DFT results

monoclinic HfZr<sub>2</sub>C<sub>2</sub> (space group C2/m) was studied in HSE06, where its N(E) within ~0.4 eV of E<sub>F</sub> equals 0.342 states/eV per atom. rhombohedral CoPtF<sub>6</sub> (space group R-3) (-0.8% (10-10) biaxial strain) was studied in r²SCAN+rVV10, where its calculated E<sub>g</sub> equals 1.68 eV.